Computed values

1. Ti₆PtIn in Pm-3: optB88-vdW V/N 16.8 Å³ per atom
2. Fe2Co2Al3Si in P4/mmm, P4/mmm order with 17% unlike pairs: r2SCAN meta-GGA (remark: doubtful: it includes the strain energy of another functional's geometry) energy per atom referenced to the P4/mmm-ordered phase with 8% unlike pairs 29.72 meV/atom